At the r2SCAN level, β-molybdenum diboride ((0001)-plane biaxial strain: +1.5%) shows an electronic DOS in a window of about ±0.2 eV centered on the Fermi energy of 0.297 states/eV per atom, a Drude ħω_p (rms average over x, y and z) of 6.115 eV, a free-carrier plasma energy in the ab plane of 5.454 eV, a free-carrier plasma energy in the c direction of 7.258 eV, an orientation-averaged ρλ product of 9.258 10⁻¹⁶ Ω m² and an in-plane ρ_0 × λ (⊥ c) of 10.86 10⁻¹⁶ Ω m².
At the RPBE level, columbium shows an electronic DOS in a window of about ±0.2 eV centered on the Fermi energy of 1.471 states/eV per atom and an average band velocity magnitude at E_F of 5.758 10⁵ m/s.
At the r²SCAN+rVV10 level, PdAuSn [#139] shows an electronic DOS in a window of about ±0.2 eV centered on the Fermi energy of 0.426 states/eV per atom.
According to r²SCAN+rVV10, TaMo5Pt2 [#115] has an electronic DOS in a window of about ±0.2 eV centered on the Fermi energy of 1.013 states/eV per atom.
According to PBEsol, HfAu2Zn [#225] has an electronic DOS in a window of about ±0.2 eV centered on the Fermi energy of 0.407 states/eV per atom, a G_H of 22.91 GPa, a Young's modulus E in the Hill approximation of 65.60 GPa, an elastic tensor component C11 of 168.2 GPa, an elastic tensor component C12 of 155.1 GPa and an elastic tensor component C44 of 49.26 GPa.
According to vdW-DF2, ZrVN2 [#166] has an electronic DOS in a window of about ±0.2 eV centered on the Fermi energy of 0.519 states/eV per atom and an average band velocity magnitude at E_F of 4.027 10⁵ m/s.
According to PBE, AlB2-type niobium diboride has an electronic DOS in a window of about ±0.2 eV centered on the Fermi energy of 0.334 states/eV per atom, an average band velocity magnitude at E_F of 8.265 10⁵ m/s, a Drude ħω_p (rms average over x, y and z) of 8.492 eV, a free-carrier plasma energy in the ab plane of 8.356 eV, a free-carrier plasma energy in the c direction of 8.757 eV and an orientation-averaged ρλ product of 6.046 10⁻¹⁶ Ω m².
According to r2SCAN, TaNbSi2 [#187] has an electronic DOS in a window of about ±0.2 eV centered on the Fermi energy of 0.808 states/eV per atom, an average band velocity magnitude at E_F of 4.133 10⁵ m/s, a Drude ħω_p (rms average over x, y and z) of 4.739 eV, a free-carrier plasma energy in the ab plane of 4.129 eV, a free-carrier plasma energy in the c direction of 5.769 eV and an orientation-averaged ρλ product of 10.68 10⁻¹⁶ Ω m².